Calculated properties

We ran DFT-r2SCAN on a (100)-oriented tetragonal ScPd₂In₄ surface (P4/mmm, tetragonal) (a half-occupied layer of PdIn₂ termination above ScPdIn₂) and found that its E_surf is 1.04 J m⁻².
When a (100)-oriented monoclinic Hf₂Ti₂C₃ surface (C2/m, monoclinic) (a half-occupied layer of C termination above Hf) is calculated with DFT-r2SCAN, the E_surf is 2.98 J m⁻².
When a (010)-oriented triclinic EuMo₆S₈ surface (P1̄, triclinic) (a half-occupied layer of Eu termination above S) is calculated with DFT-r2SCAN, the E_surf is 0.59 J m⁻².
When a (013)-oriented orthorhombic Ba₃Al₂Sn₂ surface (Immm, orthorhombic) (Ba termination above Al) is calculated with DFT-r2SCAN, the E_surf is 0.69 J m⁻².
We ran DFT-r2SCAN on a (010)-oriented orthorhombic InAlN₂ surface (Pna2₁, orthorhombic) (N termination above InAl) and found that its E_surf is 1.95 J m⁻².
We ran DFT-r2SCAN on the (010) surface of CuBeGaSe3 (Cm) (ending in CuBeGaSe3 over CuBeGaSe3) and found that its E_surf is 0.41 J m⁻².
When a (001)-oriented monoclinic V₂O₃(OH)₂ surface (C2/m, monoclinic) (H termination above O) is calculated with r2SCAN+U+rVV10, the E_surf is 0.51 J m⁻².
We ran r2SCAN+U on a (110)-oriented orthorhombic CoB₄O₇ surface (Cmcm, orthorhombic) (BO termination above 3 O) and found that its E_surf is 0.58 J m⁻².
When a (101̄0)-oriented hexagonal DyCuGe surface (P6₃mc, hexagonal) (a half-occupied layer of Dy termination above CuGe) is calculated with DFT-r2SCAN, the E_surf is 1.81 J m⁻².
We ran DFT-r2SCAN on the (001) surface of orthorhombic NiGe (Pnma) (ending in Ge over Ni) and found that its E_surf is 1.46 J m⁻².
We ran DFT-r2SCAN on a (100)-oriented tetragonal LaCo₄B₄ surface (P4₂/n, tetragonal) (a half-occupied layer of La termination above Co) and found that its E_surf is 1.77 J m⁻².
When a (110)-oriented orthorhombic Bi₂O₂S surface (Pnnm, orthorhombic) (Bi termination above O) is calculated with DFT-r2SCAN, the E_surf is 0.48 J m⁻².
When a (001)-oriented monoclinic KTlO surface (C2/m, monoclinic) (Tl termination above O) is calculated with DFT-r2SCAN, the E_surf is 0.36 J m⁻².
When a (110)-oriented monoclinic BiGaAl₂O₆ surface (C2/c, monoclinic) (O termination above Bi) is calculated with DFT-r2SCAN, the E_surf is 0.71 J m⁻².
We ran DFT-r2SCAN on the (111) surface of Ni2ZrSn (Fm-3m) (ending in half a plane of Sn over Ni) and found that its E_surf is 1.74 J m⁻².
When a (102)-oriented tetragonal BeZnGe₂As₄ surface (I4̄2m, tetragonal) (As termination above BeZnGe₂As₂) is calculated with DFT-r2SCAN, the E_surf is 0.79 J m⁻².
We ran r2SCAN+rVV10 on a (011)-oriented orthorhombic Sc₅Sb₄Te surface (Immm, orthorhombic) (a half-occupied layer of Te termination above Sc) and found that its E_surf is 0.89 J m⁻².
When a (103)-oriented tetragonal CeIr₂Si surface (I4₁/amd, tetragonal) (Ce termination above Ir, Ce and Si) is calculated with DFT-r2SCAN, the E_surf is 1.88 J m⁻².
When a (010)-oriented orthorhombic K₂AgTaS₄ surface (Fddd, orthorhombic) (2 S termination above K₂AgTa) is calculated with r2SCAN+rVV10, the E_surf is 0.34 J m⁻².
When the (100) surface of PaP2 (P4/nmm) (ending in half a plane of PaP2 over PaP2) is calculated with DFT-r2SCAN, the E_surf is 1.41 J m⁻².
We ran DFT-r2SCAN on a (100)-oriented orthorhombic ScMn₂BC surface (Cmcm, orthorhombic) (ScMn₂BC termination above ScMn₂BC) and found that its E_surf is 2.63 J m⁻².
When a (010)-oriented orthorhombic Ca₂BiVO₆ surface (Cmc2₁, orthorhombic) (a half-occupied layer of O termination above VO) is calculated with DFT-r2SCAN, the E_surf is 0.62 J m⁻².
When a (110)-oriented orthorhombic CaReO₄Cl·2H₂O surface (Cmcm, orthorhombic) (O termination above Cl) is calculated with DFT-r2SCAN, the E_surf is 0.36 J m⁻².
We ran DFT-r2SCAN on a (112̄0)-oriented trigonal Ag₂GaAlO₄ surface (P3̄m1, trigonal) (Ag₂GaAlO₄ termination above Ag₂GaAlO₄) and found that its E_surf is 1.21 J m⁻².
We ran DFT-r2SCAN on the (120) surface of Cu5O4(PO4)2 (P-1) (ending in half a plane of O over O, half a plane of O and CuO2P) and found that its E_surf is 0.65 J m⁻².
We ran DFT-r2SCAN on a (101̄4)-oriented rhombohedral NaYbS₂ surface (R3̄m, rhombohedral) (S termination above NaYb) and found that its E_surf is 0.50 J m⁻².
When a (100)-oriented orthorhombic SrHgGeSe₄ surface (Ama2, orthorhombic) (a half-occupied layer of Sr termination above Se) is calculated with r2SCAN+rVV10, the E_surf is 0.54 J m⁻².
When a (110)-oriented orthorhombic Co₂Mn₃O₈ surface (Pmn2₁, orthorhombic) (O termination above Mn (out of MnO), O (out of MnO₂), MnO (out of MnO₂), O (out of MnO), O and MnO) is calculated with r2SCAN+U, the E_surf is 1.65 J m⁻².
When a (101̄0)-oriented trigonal Y₂ScN₃ surface (P3̄m1, trigonal) (YN termination above ScN) is calculated with DFT-r2SCAN, the E_surf is 2.74 J m⁻².
We ran r2SCAN+U on a (0001)-oriented rhombohedral BaNi₂(AsO₄)₂ surface (R3̄, rhombohedral) (a half-occupied layer of Ba termination above O) and found that its E_surf is 0.60 J m⁻².
When a (010)-oriented monoclinic Cs₂NaCo(CN)₆ surface (P2₁/c, monoclinic) (N termination above N, C and C) is calculated with DFT-r2SCAN, the E_surf is 0.26 J m⁻².
When a (112̄)-oriented monoclinic La₆P₃SeS₂ surface (C2/m, monoclinic) (La₆P₃SeS₂ termination above La₆P₃SeS₂) is calculated with r2SCAN+rVV10, the E_surf is 0.81 J m⁻².